First-principles data

formula & case & functional & remark & 0 K thermochemical limit for the reaction [eV] \\
\hline
gas-phase dissociative electron attachment e⁻ + AsH2Et → AsHEt⁻ + H & - & ωB97M-V//ωB97X-D3(BJ) & not checked against measurements & 2.11 \\
dissociative electron attachment to gas-phase CF$_3$CF=CHF giving F⁻ + CF$_3$CFCH & parent molecule: (Z)-1,2,3,3,3-pentafluoropropene & r2SCAN-D4//ωB97X-D3(BJ) & not checked against measurements & 1.81 \\
gas-phase dissociative electron attachment e⁻ + TaEtCl3 → TaEtCl2 + Cl⁻ & - & ωB97M-V//ωB97X-D3(BJ) & not checked against measurements; a ground state's spin is unsure & 1.11 \\
dissociative electron attachment to gas-phase CF$_3$CHFCHF$_2$ yielding rearranged CF$_3$CHFCHF⁻ and F & parent molecule: 1,1,1,2,3,3-hexafluoropropane & CCSD(T)//ωB97X-D3(BJ) & not checked against measurements & 2.25 \\